Calculated properties

LDA predicts that rhombohedral Al3CuCo3 in R3m (+3% uniaxial strain along [0001]) has a D(E) averaged from about 0.2 eV below to about 0.2 eV above E_F of 0.782 states/eV per atom, a spin polarisation in the vicinity of the Fermi level of -36.17 % and a maximum atom-resolved spin moment of 1.566 Bohr magnetons.
PBEsol predicts that Er3GaO in Pm-3m has a D(E) averaged from about 0.2 eV below to about 0.2 eV above E_F of 2.442 states/eV per atom, a spin polarisation in the vicinity of the Fermi level of -92.72 % and a maximum atom-resolved spin moment of 2.405 Bohr magnetons.